formula; symmetry; method; net magnetic moment μ [μ_B/atom]
WCrCl6; P2/m, #10; r²SCAN+U+rVV10; 0.00
YbBaTe4; P4/nbm, #125; DFT-PBE; 0.00
PaPtSe4; P2/m, #10; r²SCAN+rVV10; 0.00
NaCa2YPb2; P-4m2; DFT-r2SCAN; 0.00